Compound, Symmetry, Method, Formation energy [eV/atom]
intermetallic MgPt₂Cu, Fm-3m, DFT-PBE, -0.49
LiCo₂AsO₆, C2/m, DFT-r2SCAN, -1.52
intermetallic ZrFeCo, Imma, DFT-r2SCAN, -0.21
TlAsSe₂, R-3m, r2SCAN+rVV10, -0.24